MgGa3Ba (space group I4mm) by DFT (PBEsol) (remark: without LO-TO splitting) => maximum zone-center phonon frequency (no LO-TO splitting) 258 cm-1
GaAl3Fe2 (space group C2), ε_biax = +1% in the (001) plane by HSE06 hybrid DFT => calculated bandgap energy 0.72 eV
PbTl2HgBr4 (space group C2/m) by BEEF-vdW => calculated minimum direct band gap 2.845 eV
Zn8Cd (space group I4/mmm) by DFT (PBEsol) (remark: without LO-TO splitting) => maximum zone-center phonon frequency (no LO-TO splitting) 167 cm-1
PdWHf2 (space group P4/mmm) by BEEF-vdW => θD^el 258.5 K
C15 Cr2Nb, -1.2% [110] uniaxial strain by HSE06 hybrid DFT (remark: without LO-TO splitting) => maximum zone-center phonon frequency (no LO-TO splitting) 419 cm-1
V2O2IBr3 (space group P1) by rVV10 => magnetic moment 0.25 μB per atom
ZnTe, shear strain of +6.75% between the [001] and [110] directions by DFT-LDA (remark: doubtful) => direction-averaged optical dielectric constant 9.276, static refractive index n(0) averaged over directions 3.046; vs experiment: unstrained ZnTe (F-43m): refractive index 2.98 (at 632 nm); unstrained ZnTe (sphalerite, F-43m): electronic permittivity 7.28
MgLaScCd (space group F-43m) by r2SCAN meta-GGA => average DOS within approximately ±0.2 eV of the Fermi level 1.122 states/eV per atom, average vF 2.671 10⁵ m/s
KBaBi (space group F-43m) by WC => enthalpy of formation -0.70 eV per atom
Ge7C (space group Amm2) by HSE06 hybrid DFT => calculated bandgap energy 0.00 eV
AlGa2P2As (space group P3m1) by PBEsol+D3(BJ) => volume 20.8 Å^3/atom